Computed values

Within r²SCAN, Hf1 Nb1 O4 in Cmmm is found to have a nearest neighbours (Nb–O) of 2.05 Å and a nearest neighbours (Hf–O) of 2.08 Å. Al2 C1 Ge2 La2 in C2/m was studied in r²SCAN, where its nearest neighbours (Al–C) equals 1.95 Å, its nearest neighbours (Al–Ge) equals 2.52 Å and its nearest neighbours (La–C) equals 2.72 Å.